First-principles data

Crystal; Space group; Case; Functional; Result
GeSi8C3; Pmm2; neutral Si vacancy (site 2 of 5), 48-atom cell; TM; density of states within about 0.4 eV of the Fermi level 0.180 states/eV per atom
Cu3Ni; #59; -; rev-vdW-DF2; density of states within about 0.2 eV of the Fermi level 0.428 states/eV per atom